Q: What does HSE06 give for Al-site Sb (Sb_Al) in sapphire (Al₂O₃) (charge -1, spin 1/2, about C3 symmetry, nucleus: Sb with 3 O at 2.08 Å, part of the defect and with the most spin) (remark: the isotropic part lacks core polarization)?
A: The isotropic ¹²¹Sb hyperfine coupling a is -422 MHz and the axial ¹²¹Sb hyperfine coupling b (A∥ = a + 2b) is 674 MHz.